SevenNet-l3i5 (machine-learned potential) gives Cd2Zn2S3Te [Pmmm] a minimum optical phonon frequency ω_min at the Γ point (imaginary modes negative) of -137.4 1/cm.

EAM (force field) gives titanium monoaluminide [#187] a minimum optical phonon frequency ω_min at the Γ point (imaginary modes negative) of 87.20 1/cm.

PET-OMat-S (machine-learned potential) gives CdZnSeTe [R3m] (-1.2% biaxial strain in the (10-10) plane) a minimum optical phonon frequency ω_min at the Γ point (imaginary modes negative) of 36.17 1/cm.

LDA gives In2S2Se [P-3m1] a minimum optical phonon frequency ω_min at the Γ point (imaginary modes negative) of -118.5 1/cm.

PBEsol predicts that Ag₂GaAlS₄ [#82] ((001)-plane biaxial strain: +0.8%) has a minimum optical phonon frequency ω_min at the Γ point (imaginary modes negative) of 35.06 1/cm.

CHGNet 0.3.0 (machine-learned potential) gives cubic boron nitride (+2% (001) biaxial strain, out-of-plane dimension fixed) a minimum optical phonon frequency ω_min at the Γ point (imaginary modes negative) of 731.8 1/cm.

MACE-MPA-0 (machine-learned potential) predicts that HfSi₄C₃Ge₂ [#156] has a minimum optical phonon frequency ω_min at the Γ point (imaginary modes negative) of 14.18 1/cm.

PBE+D3(BJ) gives GaAlAsSb [#156] ((0001)-plane biaxial strain: +1.6%) a minimum optical phonon frequency ω_min at the Γ point (imaginary modes negative) of 47.37 1/cm.

r2SCAN gives gamma-magnesium dihydride (Pca2₁ before geometry optimization) a minimum optical phonon frequency ω_min at the Γ point (imaginary modes negative) of 189.8 1/cm, a mean high-frequency relative permittivity of 3.708 and a direction-averaged n(0) of 1.926. In experiments on MgH2 (P42/mnm), the refractive index is 1.95 (at 589 nm, middle principal value).

LDA predicts that LiPbSi [#194] (with the lattice vectors of LiPbGe) has a minimum optical phonon frequency ω_min at the Γ point (imaginary modes negative) of 38.85 1/cm.

PBE gives alpha-quartz silicon(IV) oxide [#154] ((0001)-plane biaxial strain: -0.5%) a minimum optical phonon frequency ω_min at the Γ point (imaginary modes negative) of 112.5 1/cm, a mean high-frequency relative permittivity of 2.429, a direction-averaged n(0) of 1.559 and an extraordinary minus ordinary refractive index of 0.010. In experiments on unstrained SiO2 (quartz (amethyst), P3121), the size of the birefringence is 0.009 (single crystal). In experiments on unstrained SiO2 (quartz, P3121), the refractive index is 1.553 (at 589.3 nm, 293 K). In experiments on unstrained SiO2 (α-quartz, P3121), the electronic permittivity is 2.4.

AM05 predicts that 2H-copper(I) gallium oxide ((0001)-plane biaxial strain: -0.8%) has a minimum optical phonon frequency ω_min at the Γ point (imaginary modes negative) of 41.91 1/cm.

PBEsol predicts that BaTiO₂S [#25] ((010)-plane biaxial strain: -0.8%) has a minimum optical phonon frequency ω_min at the Γ point (imaginary modes negative) of -68.13 1/cm.

optB88-vdW gives 1T-niobium(IV) selenide a minimum optical phonon frequency ω_min at the Γ point (imaginary modes negative) of 142.7 1/cm.

PBEsol predicts that Li3GaN2 [I41/amd] has a minimum optical phonon frequency ω_min at the Γ point (imaginary modes negative) of -121.7 1/cm, a mean high-frequency relative permittivity of 5.774 and a direction-averaged n(0) of 2.403.

SevenNet-0 (machine-learned potential) gives TiVMoN₃ [#156] a minimum optical phonon frequency ω_min at the Γ point (imaginary modes negative) of 80.08 1/cm.

PET-OMAD-S (machine-learned potential) predicts that wurtzite ZnS [P63mc] (+1.6% uniaxial strain along [11-20]) has a minimum optical phonon frequency ω_min at the Γ point (imaginary modes negative) of 70.10 1/cm.

PET-OMat-S+D3(BJ) (machine-learned potential) predicts that Al₈Te₂Se₃S₃ [#156] (with the lattice vectors of Ga₈Te₂Se₃S₃) has a minimum optical phonon frequency ω_min at the Γ point (imaginary modes negative) of -41.61 1/cm.

SevenNet-l3i5 (machine-learned potential) gives Ru₆GaSn [#187] a minimum optical phonon frequency ω_min at the Γ point (imaginary modes negative) of -26.79 1/cm.

SevenNet-l3i5 (machine-learned potential) predicts that KLaZr₂O₆ [#121] has a minimum optical phonon frequency ω_min at the Γ point (imaginary modes negative) of -104.0 1/cm.

PBEsol predicts that ordered Sc₀.₅Ga₀.₅N [#166] (with the lattice vectors of ScInN₂) has a minimum optical phonon frequency ω_min at the Γ point (imaginary modes negative) of -36.89 1/cm.

MACE-MPA-0 (machine-learned potential) predicts that NiCuAl₂ [#123] ((001)-plane biaxial strain: -2%) has a minimum optical phonon frequency ω_min at the Γ point (imaginary modes negative) of 132.1 1/cm.

MACE-MPA-0 (machine-learned potential) gives Bi₂AlGaO₆ [#146] a minimum optical phonon frequency ω_min at the Γ point (imaginary modes negative) of 78.40 1/cm.

PET-MAD-S 1.6 (machine-learned potential) gives NbVWS₈ [#8] a minimum optical phonon frequency ω_min at the Γ point (imaginary modes negative) of -107.6 1/cm.

PET-OMat-S (machine-learned potential) predicts that Li₂TaSbO₆ [#83] has a minimum optical phonon frequency ω_min at the Γ point (imaginary modes negative) of -181.9 1/cm.

PET-MAD-S 1.6 (machine-learned potential) predicts that B2PN [P-4m2] (at 2 GPa) has a minimum optical phonon frequency ω_min at the Γ point (imaginary modes negative) of 433.8 1/cm.

MACE-MPA-0 (machine-learned potential) gives Ba2ZnN2 [I4/mmm] (-1% biaxial strain in the (100) plane) a minimum optical phonon frequency ω_min at the Γ point (imaginary modes negative) of 72.45 1/cm.

MACE-MPA-0 (machine-learned potential) gives La₄PdCoO₈ [#12] a minimum optical phonon frequency ω_min at the Γ point (imaginary modes negative) of -159.5 1/cm.

GFN1-xTB (tight binding) gives ordered Ta₀.₂₅Nb₀.₇₅Se₂ [#10] a minimum optical phonon frequency ω_min at the Γ point (imaginary modes negative) of -56.37 1/cm.

GFN1-xTB (tight binding) gives GeSi₂ [#119] a minimum optical phonon frequency ω_min at the Γ point (imaginary modes negative) of 82.01 1/cm.

PBE gives a sheet of LaI2 a minimum optical phonon frequency ω_min at the Γ point (imaginary modes negative) of 62.49 1/cm.

GFN1-xTB (tight binding) predicts that indium mononitride (+3% (0001) biaxial strain, out-of-plane dimension fixed) has a minimum optical phonon frequency ω_min at the Γ point (imaginary modes negative) of 68.67 1/cm.